Relaxed structures from a DFT study of N on O's site in amorphous In-Zn oxide (In:Zn = 5:1)

They can include metastable forms and reference structures, such as a clean host or a free molecule. Learned potentials proposed many of the starting structures, and made any amorphous part.

A periodic cell (In60NO101Zn12, charge -1), relaxed in r2SCAN:
174
Lattice="13.2382 0 0 0 13.2382 0 0 0 13.2382" pbc="T T T"
In 11.108 1.645 0.238
O 7.392 2.09 0.176
In 13.11 12.191 0.227
Zn 7.34 8.067 0.335
O 12.131 8.679 0.371
O 5.954 6.678 0.547
Zn 7.828 0.148 0.625
In 5.356 1.961 0.685
O 1.851 8.474 0.693
In 5.688 11.043 0.758
In 4.019 7.583 0.942
In 2.482 10.422 0.929
O 10.282 3.385 1.032
O 10.7 6.139 1.004
O 11.273 11.354 0.997
O 5.876 13.152 1.113
O 1.331 3.41 1.168
In 3.299 4.218 1.39
O 9.469 0.746 1.532
O 2.652 6.106 1.49
O 12.431 0.676 1.57
In 0.739 6.998 1.622
O 4.356 9.612 1.631
In 1.34 1.424 1.712
O 7.964 4.763 1.778
O 3.615 2.191 1.947
O 0.774 11.081 1.877
O 10.051 9.233 2.114
In 8.396 2.671 2.165
Zn 9.691 7.286 2.195
O 7.789 7.834 2.302
In 12.156 9.771 2.262
O 7.107 11.248 2.329
O 13.096 5.429 2.512
In 11.203 4.535 2.562
In 6.516 6.061 2.573
In 10.877 12.758 2.617
O 6.424 2.018 2.811
O 4.821 7.368 3.026
O 4.632 4.681 3.188
In 8.25 9.762 3.228
In 6.059 13.029 3.231
O 12.997 8.134 3.326
O 1.504 0.356 3.439
O 12.505 3.192 3.732
O 9.717 3.372 3.737
O 10.26 6.128 3.713
O 12.109 11.361 3.708
In 4.487 2.691 3.841
In 4.585 9.368 3.78
O 2.463 9.804 3.845
In 1.04 11.535 3.954
In 0.758 4.57 4.197
O 10.205 0.514 4.272
O 4.846 11.4 4.278
O 9.502 10.948 4.432
O 4.573 0.752 4.538
In 4.011 6.193 4.605
O 1.944 6.389 4.597
Zn 11.725 7.033 4.648
O 6.698 9.413 4.632
O 2.287 3.167 4.743
O 6.889 5.888 4.767
In 1.27 8.443 4.831
In 11.165 2.198 4.934
In 8.903 4.949 4.893
O 7.125 13.065 5.051
In 1.357 1.216 5.365
In 11.289 10.338 5.444
Zn 3.673 12.469 5.464
Zn 6.586 7.71 5.624
O 4.498 8.051 5.617
O 0.189 10.096 5.58
In 9.101 12.632 5.583
O 12.873 5.735 5.668
O 10.798 8.369 5.656
O 1.822 12.305 5.756
O 12.638 1.037 5.897
O 5.037 3.098 5.923
O 7.889 3.32 5.862
In 6.281 11.122 5.875
In 5.872 1.149 6.243
Zn 6.388 4.473 6.225
O 9.854 5.498 6.636
O 3.642 5.527 6.685
O 10.896 2.96 6.884
In 3.142 3.451 6.866
O 1.671 8.156 6.921
O 2.768 1.429 6.975
In 1.502 6.121 6.968
O 7.784 7.921 7.045
O 5.002 12.538 6.966
O 8.062 11.377 7.052
O 9.573 0.676 7.186
In 11.791 4.801 7.248
O 11.495 11.543 7.155
O 1.097 4.091 7.316
In 9.823 7.456 7.329
In 0.685 11.145 7.325
In 3.634 8.825 7.43
In 8.857 2.68 7.538
O 5.483 9.907 7.527
In 11.726 0.492 7.745
O 6.988 1.367 7.953
O 6.504 5.127 7.99
O 11.792 6.836 8.127
In 7.544 9.576 8.239
O 2.627 10.63 8.227
O 0.449 12.979 8.249
O 9.692 9.192 8.589
In 8.192 12.909 8.623
In 4.677 5.68 8.726
In 2.324 0.529 8.771
In 4.792 11.462 8.88
O 4.041 7.614 9.049
O 3.462 3.989 9.066
O 13.055 10.042 9.057
In 11.022 10.693 9.156
O 12.238 4.369 9.333
O 1.291 6.245 9.256
In 13.093 7.935 9.302
In 1.15 4.043 9.438
O 10.156 12.569 9.387
O 11.979 1.54 9.527
O 8.953 3.39 9.516
O 9.245 6.486 9.452
O 6.908 11.368 9.48
O 4.255 0.122 9.676
Zn 5.865 1.225 9.654
In 7.649 5.196 9.734
Zn 11.083 5.901 9.963
O 1.733 2.097 10.113
O 7.228 8.747 10.199
In 1.984 10.447 10.345
O 5.92 3.004 10.428
O 7.632 0.559 10.493
In 10.962 3.075 10.503
O 4.141 10.222 10.488
O 1.745 12.582 10.504
O 5.83 6.112 10.551
In 9.42 8.237 10.599
In 5.187 8.321 10.742
O 1.241 8.505 10.828
O 11.563 7.644 10.853
In 0.148 0.906 10.956
In 3.891 3.232 11.079
N 9.895 10.352 11.168
In 2.117 6.645 11.264
In 7.639 10.63 11.302
In 7.807 2.47 11.364
O 2.071 4.506 11.444
In 9.837 12.815 11.414
O 10.804 4.904 11.684
O 9.822 1.738 11.783
O 7.78 4.625 11.853
In 3.144 13.082 11.957
O 11.865 13.101 12.036
O 12.555 2.624 12.108
O 3.821 7.448 12.076
O 4.197 1.523 12.216
Zn 5.956 5.335 12.366
O 1.115 10.778 12.389
Zn 0.414 8.973 12.521
Zn 11.625 6.832 12.657
O 9.062 7.932 12.696
O 6.41 9.599 12.684
O 8.379 11.997 12.724
In 0.394 4.213 12.782
O 0.353 6.278 12.755
O 4.682 4.007 13.049
O 1.377 0.457 13.06
In 9.29 4.986 13.217
In 10.232 9.765 13.2
O 3.82 11.66 13.228

A periodic cell (In60NO101Zn12, charge -1), relaxed in HSE06:
174
Lattice="13.2382 0 0 0 13.2382 0 0 0 13.2382" pbc="T T T"
O 3.808 11.653 0.009
In 11.101 1.662 0.232
O 7.379 2.089 0.164
In 13.113 12.194 0.229
Zn 7.343 8.093 0.342
O 12.129 8.688 0.371
O 5.958 6.693 0.547
Zn 7.838 0.154 0.623
In 5.353 1.944 0.664
O 1.846 8.467 0.719
In 5.675 11.05 0.778
In 4.03 7.581 0.928
In 2.477 10.414 0.95
O 10.285 3.39 1.037
O 10.685 6.126 0.994
O 11.287 11.358 0.998
O 5.877 13.15 1.121
O 1.361 3.395 1.16
In 3.322 4.211 1.404
O 2.677 6.095 1.449
O 9.474 0.761 1.541
O 12.415 0.693 1.554
In 0.769 6.968 1.639
O 4.351 9.602 1.631
In 1.32 1.43 1.739
O 7.944 4.765 1.753
O 0.778 11.085 1.886
O 3.652 2.202 1.953
O 10.053 9.249 2.11
In 8.39 2.687 2.16
Zn 9.696 7.296 2.184
O 7.796 7.85 2.31
In 12.158 9.77 2.259
O 7.113 11.259 2.327
O 13.103 5.421 2.524
In 11.198 4.543 2.564
In 6.535 6.085 2.575
In 10.897 12.778 2.606
O 6.448 2.008 2.811
O 4.822 7.362 3.022
O 4.622 4.679 3.209
In 8.255 9.781 3.227
In 6.07 13.027 3.231
O 13.008 8.141 3.318
O 1.462 0.367 3.455
O 9.699 3.38 3.728
O 10.267 6.13 3.704
O 12.103 11.353 3.699
In 4.544 2.686 3.829
O 12.472 3.22 3.751
In 4.584 9.36 3.779
O 2.468 9.812 3.853
In 1.029 11.534 3.961
In 0.739 4.572 4.226
O 10.243 0.491 4.287
O 4.857 11.388 4.267
O 4.581 0.748 4.52
O 9.493 10.935 4.47
In 3.997 6.202 4.597
O 1.941 6.395 4.572
O 6.7 9.421 4.619
Zn 11.712 7.033 4.668
O 2.248 3.165 4.757
O 6.913 5.888 4.755
In 1.272 8.45 4.818
In 11.15 2.204 4.939
In 8.918 4.953 4.902
O 7.122 13.06 5.049
In 1.347 1.214 5.382
In 11.298 10.352 5.445
Zn 3.669 12.454 5.436
Zn 6.605 7.713 5.611
O 4.505 8.051 5.607
O 0.198 10.106 5.583
In 9.089 12.637 5.577
O 12.886 5.746 5.696
O 10.83 8.393 5.682
O 1.817 12.307 5.749
O 12.638 1.089 5.935
O 5.039 3.072 5.919
O 7.916 3.352 5.885
In 6.28 11.112 5.871
In 5.845 1.115 6.245
Zn 6.392 4.459 6.231
O 9.879 5.571 6.601
O 3.645 5.513 6.667
O 10.852 3.018 6.845
In 3.135 3.448 6.84
O 1.706 8.146 6.882
O 4.991 12.514 6.945
O 2.744 1.44 6.986
In 1.517 6.131 6.973
O 7.79 7.956 7.04
O 8.041 11.385 7.054
O 9.588 0.664 7.184
O 11.501 11.537 7.161
O 1.127 4.121 7.327
In 11.767 4.831 7.252
In 9.822 7.494 7.331
In 0.692 11.125 7.341
In 3.644 8.821 7.42
In 8.856 2.653 7.538
O 5.476 9.913 7.53
In 11.736 0.454 7.736
O 6.992 1.345 7.918
O 6.498 5.121 7.998
O 11.772 6.843 8.159
O 2.608 10.599 8.243
In 7.531 9.582 8.254
O 0.46 12.955 8.266
O 9.67 9.195 8.61
In 8.188 12.9 8.618
In 4.676 5.656 8.722
In 2.325 0.534 8.781
In 4.8 11.46 8.881
O 4.066 7.592 9.008
O 13.019 10.014 9.046
O 3.468 3.98 9.073
In 11.009 10.673 9.159
O 12.234 4.357 9.317
O 1.282 6.26 9.275
In 13.07 7.927 9.341
In 1.154 4.054 9.428
O 10.132 12.53 9.388
O 11.919 1.51 9.513
O 8.948 3.388 9.5
O 9.217 6.494 9.472
O 6.911 11.367 9.491
O 4.258 0.12 9.62
Zn 5.87 1.225 9.633
In 7.643 5.19 9.735
Zn 11.056 5.894 9.967
O 1.671 2.094 10.085
O 7.203 8.756 10.212
O 5.919 2.991 10.434
In 2.012 10.447 10.366
O 7.635 0.585 10.454
In 10.954 3.072 10.486
O 5.819 6.093 10.549
O 4.147 10.201 10.468
O 1.761 12.588 10.529
In 9.406 8.233 10.615
In 5.172 8.294 10.703
O 1.238 8.513 10.838
In 0.113 0.901 10.909
O 11.551 7.626 10.872
In 3.915 3.247 11.084
N 9.891 10.333 11.18
In 2.099 6.645 11.28
In 7.654 10.637 11.308
In 7.807 2.463 11.357
O 2.078 4.504 11.427
In 9.864 12.822 11.399
O 10.78 4.875 11.667
O 9.83 1.734 11.779
O 7.787 4.612 11.846
In 3.101 13.091 12.02
O 11.887 13.088 12.019
O 12.558 2.62 12.1
O 3.81 7.459 12.061
O 4.172 1.522 12.204
Zn 5.972 5.331 12.378
O 1.13 10.783 12.404
Zn 0.429 8.98 12.543
Zn 11.641 6.82 12.671
O 9.063 7.946 12.704
O 6.452 9.654 12.72
O 8.395 12.05 12.674
In 0.437 4.177 12.769
O 0.361 6.241 12.77
O 4.682 4 13.047
O 1.378 0.446 13.123
In 9.293 4.966 13.209
In 10.253 9.757 13.195

A periodic cell (In60O102Zn12), relaxed in r2SCAN:
174
Lattice="13.2382 0 0 0 13.2382 0 0 0 13.2382" pbc="T T T"
In 10.158 9.637 0.089
O 7.36 2.098 0.19
In 13.045 12.204 0.236
In 11.099 1.689 0.298
Zn 7.312 8.071 0.362
O 12.111 8.667 0.358
Zn 7.816 0.141 0.627
O 5.91 6.708 0.565
In 5.334 1.966 0.702
O 1.807 8.502 0.669
In 5.641 11.073 0.787
In 2.459 10.453 0.878
O 10.249 3.438 1.026
O 10.75 6.164 1.047
In 3.986 7.613 0.95
O 11.218 11.309 0.986
O 1.329 3.423 1.146
O 5.868 13.167 1.133
In 3.291 4.246 1.409
O 9.446 0.759 1.542
O 2.639 6.133 1.519
O 12.393 0.657 1.598
In 0.722 7.016 1.604
O 4.308 9.648 1.637
In 1.292 1.441 1.699
O 7.959 4.818 1.782
O 0.77 11.098 1.856
O 3.617 2.226 1.961
In 8.385 2.718 2.139
O 10.069 9.187 2.183
In 12.196 9.775 2.234
Zn 9.668 7.25 2.253
O 7.778 7.845 2.318
O 7.134 11.268 2.299
In 11.209 4.567 2.549
O 13.106 5.463 2.525
In 6.49 6.08 2.59
In 10.779 12.707 2.639
O 6.446 2.038 2.829
O 4.802 7.402 3.036
O 4.64 4.711 3.2
In 8.23 9.77 3.236
In 6.148 13.049 3.258
O 1.551 0.361 3.404
O 12.988 8.159 3.353
O 12.527 3.204 3.663
O 9.718 3.385 3.726
O 12.134 11.372 3.662
In 4.519 2.71 3.841
O 10.259 6.124 3.757
In 4.579 9.391 3.795
O 2.463 9.836 3.876
In 1.055 11.563 3.932
In 0.762 4.589 4.193
O 10.203 0.503 4.317
O 9.517 10.998 4.339
O 4.893 11.416 4.271
O 4.631 0.769 4.542
In 4.001 6.214 4.615
O 1.936 6.412 4.63
O 2.304 3.197 4.733
Zn 11.719 7.042 4.674
O 6.704 9.417 4.65
In 11.181 2.208 4.847
O 6.895 5.893 4.782
In 1.265 8.472 4.84
In 8.892 4.932 4.904
O 7.213 13.052 5.095
In 1.421 1.239 5.314
In 11.299 10.31 5.323
Zn 3.727 12.491 5.45
Zn 6.592 7.714 5.636
O 4.506 8.059 5.631
O 0.181 10.148 5.588
O 12.86 5.732 5.667
O 10.803 8.371 5.719
O 1.876 12.32 5.734
In 9.225 12.58 5.709
O 12.698 1.086 5.803
O 5.035 3.111 5.927
O 7.879 3.295 5.884
In 6.313 11.135 5.886
In 5.941 1.175 6.225
Zn 6.387 4.479 6.233
O 9.844 5.436 6.667
O 3.628 5.543 6.701
O 10.945 2.885 6.87
In 3.14 3.463 6.863
O 1.669 8.191 6.928
O 11.15 11.726 6.88
O 2.747 1.445 6.98
In 1.491 6.147 6.96
O 5.036 12.559 6.969
O 7.779 7.924 7.07
O 8.064 11.339 7.099
In 11.803 4.766 7.237
O 9.553 0.688 7.343
O 1.089 4.114 7.309
In 0.817 11.154 7.294
In 9.794 7.412 7.361
In 3.649 8.82 7.439
O 5.479 9.918 7.544
In 11.763 0.692 7.632
In 8.869 2.694 7.563
O 6.952 1.397 7.991
O 6.479 5.154 7.987
O 11.766 6.796 8.134
O 0.371 12.968 8.193
In 7.519 9.569 8.28
O 2.652 10.639 8.272
In 8.106 12.917 8.645
In 4.649 5.686 8.723
O 9.663 9.152 8.685
In 10.967 10.731 8.735
In 2.267 0.553 8.764
O 12.914 10.037 8.811
In 4.783 11.501 8.874
O 3.448 3.979 9.075
O 4.001 7.613 9.072
O 12.23 4.319 9.322
O 1.248 6.274 9.254
In 13.042 7.98 9.259
In 1.157 4.071 9.43
O 9.223 6.452 9.438
O 8.945 3.419 9.528
O 6.858 11.386 9.523
O 11.735 1.394 9.592
O 9.873 12.207 9.557
O 4.219 0.159 9.683
Zn 5.825 1.281 9.661
In 7.61 5.182 9.733
Zn 11.095 5.91 9.939
O 1.577 2.089 10.062
O 7.22 8.766 10.25
O 5.924 3.062 10.424
In 2.08 10.472 10.417
O 7.659 0.628 10.52
In 10.938 3.117 10.528
O 4.191 10.233 10.502
O 1.709 12.591 10.478
O 5.795 6.117 10.562
In 9.362 8.141 10.649
In 5.178 8.308 10.746
O 11.541 7.677 10.843
O 1.193 8.578 10.765
In 0.056 0.895 10.948
In 3.925 3.323 11.116
In 2.087 6.699 11.229
In 7.583 10.673 11.338
In 7.774 2.538 11.403
O 2.084 4.534 11.423
O 9.678 10.097 11.394
In 9.762 13.049 11.387
O 10.819 4.975 11.691
O 9.793 1.876 11.853
O 7.775 4.675 11.868
In 3.099 13.154 11.941
O 12.526 2.642 12.106
O 3.773 7.504 12.078
O 11.783 13.126 12.065
O 4.172 1.58 12.212
Zn 5.963 5.373 12.395
O 1.073 10.803 12.375
Zn 0.366 8.998 12.481
Zn 11.643 6.8 12.631
In 0.411 4.217 12.748
O 0.37 6.289 12.725
O 9.027 7.72 12.742
O 8.428 12.051 12.664
O 6.431 9.629 12.752
O 1.32 0.471 13.043
O 4.687 4.045 13.075
In 9.28 5.114 13.222
O 3.8 11.686 13.165
